Calculated properties

compound & case & method & remark & work function Φ [eV] \\
\hline
TaSe₂ (tantalum diselenide) & nanosheet, +1.2% biaxial strain in its plane & PBE+SOC & - & 5.4 \\
NiBi2Te4 & sheet & WC & - & 4.4 \\
RuFeCSe & nanosheet, on the lattice of RuFeCTe & DFT (PBE) & - & 4.7 \\
C (carbon) & nanosheet & revPBE+D3(BJ) & doubtful & 4.2 \\
CuAlPBr & sheet & DFT-LDA & doubtful & 4.7 \\
MoHfS₄ & nanosheet & DFT-LDA & - & 6.4 \\
Ti₃S₅Te & nanosheet & PBE+SOC & doubtful & 5.2 \\
LaI2 & sheet, +1.6% biaxial strain in its plane & PW91 & - & 4.0 \\
HfVSe₄ & nanosheet, on the lattice of HfVS4 & DFT (PBEsol) & - & 5.1 \\
Si & sheet & SCAN & doubtful & 4.7 \\
Re₂SSe₃ & nanosheet, on the lattice of W2SSe3 & DFT-LDA & doubtful & 4.8 \\
MoSnSe₄ & nanosheet & HSE03 & doubtful: this k-mesh is coarse for a metal & 5.3 \\
ReMoTe4 & sheet & DFT-LDA & - & 4.6 \\
PbSnGeTe₄ & nanosheet & DFT (PBE) & doubtful & 5.1 \\
ZrSnSe₄ & nanosheet, +0.8% biaxial strain in its plane & DFT (PBEsol) & - & 5.8 \\
ZrVP2Cl2 & sheet, on the lattice of ZrVAs2Cl2 & revPBE & doubtful & 4.9 \\
FeCoO4 & sheet & rSCAN & - & 7.7 \\
Re₃S₅Se & nanosheet & PW91 & doubtful & 4.2 \\
GeInSbTe₄ & nanosheet, on the lattice of GeBiSbTe4 & DFT (PBEsol) & doubtful & 4.5 \\
NbWTe₄ & nanosheet & r²SCAN+rVV10 & - & 5.1 \\
GeSe₂ (germanium diselenide) & nanosheet & DFT (PBEsol) & - & 5.5 \\
ZrSeTe & nanosheet, on the lattice of MoSeTe & r2SCAN meta-GGA & doubtful & 4.6 \\
TaWSe4 & sheet & r2SCAN meta-GGA & - & 5.4 \\
CuSnO2 & sheet, -0.8% uniaxial strain in its plane, at right angles to a shortest lattice vector & DFT (PBEsol) & doubtful & 5.3 \\